With r²SCAN+rVV10, we obtain for C16H13BN2 in P21 an electron density of states mass of 4.7 m_e, an effective density of conduction states at 300 K of 2.6e+20 per cm³, a distance to the next conduction band of 0.00 eV, a hole mass of 5.3 m_e, a hole density of states mass of 11 m_e and an effective density of valence states at 300 K of 9.2e+20 per cm³.
With r²SCAN shifted to the HSE06 gap+SOC, we obtain for Tl2Sr3Br8 in C2/m a refractive index at long wavelengths of 1.79, an electronic permittivity of 3.21, a refractive index at 589 nm of 1.84, a birefringence at long wavelengths of 0.018, a birefringence at 589 nm of 0.022 and a Abbe number of 23.
With r²SCAN+rVV10, we obtain for Rb3PbCe2S6 in C2/m a mean Bader basin volume (Rb) of 28.0 Å³, a mean Bader basin volume (Pb) of 25.4 Å³, a mean Bader basin volume (Ce) of 19.6 Å³ and a mean Bader basin volume (S) of 33.4 Å³.
Calculations on strontia (SrO) in P63/mmc with r2SCAN meta-GGA yield an electrons per atom (filled shells, O 2p) of 5.4 and a band centre from the valence band top (filled shells, O 2p) of -0.76 eV.
With r2SCAN meta-GGA, we obtain for Sc5Au2Ga2 in Cmce a formation energy of -0.7 eV/atom.
With r2SCAN meta-GGA, we obtain for Cs3RbMg2Pb2 in Pm a hole mass (at 10° from [10−1]) of 1.6 m_e, a hole mass (along b) of 2.9 m_e and a hole mass (at 12° from [101]) of 4.7 m_e.
Calculations on KGaUBr6 in P-31c with r²SCAN+U shifted to the HSE06 gap yield a refractive index at 589 nm (across c) of 1.92 and a refractive index at 589 nm (along c) of 1.83.
With r²SCAN+U, we obtain for MgCoF4 in I-42m a computed band gap of 4.3 eV.